DFT-r2SCAN predicts that Zn diffusing by the vacancy mechanism in Ta2AlC [P6_3/mmc, hexagonal] (on Al's site, paired with a vacancy of Al) has a magnetic moment of Zn in the lowest-energy state of 0 Bohr magnetons, a ΔV_rel (ground state) of -0.9 Å^3, a nearest zinc-tantalum separation in the lowest-energy state of 2.84 angstrom and a nearest zinc-aluminum separation in the lowest-energy state of 3.06 angstrom.